DFT results

| Formula | Symmetry | Case | Method | Remark | Result | measured |
|---|---|---|---|---|---|---|
| MgScZrIr | F4̄3m, #216 | (110)-oriented surface, 4.7 Å thick layer | PBEsol | - | computed band gap 0.00 eV | - |
| MnRuNiGa | F-43m | (110) surface, 8.3 Å film | r2SCAN | - | net magnetic moment 1.06 μB per atom | - |
| Ta₂Nb₄C₃N₃ | P3̄m1, #164 | - | HSE06 | - | density of states within about 0.4 eV of the Fermi level 0.255 states/eV per atom | - |
| Ta₂VMoC₂ | P3m1, #156 | neutral antisite vanadium on the Mo sublattice, 24-atom host supercell, chemical potentials taken from the elemental phases | r²SCAN+SOC | doubtful: it includes the strain energy of another functional's geometry | formation energy -0.46 eV | - |
| Ti₂Al₃Pt₃ | Pmmn, #59 | - | BEEF-vdW | - | volume 15.6 Å³ per atom | - |
| h-BN | P6₃/mmc, #194 | two-dimensional crystal, thickness of 5 layers | HSEsol | - | computed band gap 5.47 eV | BN (hexagonal, P63/mmc): band gap = 5.9 eV (monolayer, 298 K, approximate value) |
| Pd₃Te | - | (110)-oriented film, t ≈ 14 Å, outermost Pd atoms replaced with Zr | HSE06 | doubtful: the cells may differ in a second way, such as a distortion that only some of them made, so their differences needn't come from the stated change | density of states within about 0.2 eV of the Fermi level 0.371 states/eV per atom | - |
| HfZrCoSi2 | I-4m2 | (100) surface, 3.8 Å film | PBEsol | - | net magnetic moment 0.00 μB per atom | - |